Calculations on V2Fe2Co (Cmc2_1) with DFT (r2SCAN) yield a volume of 12.1 Å³ per atom.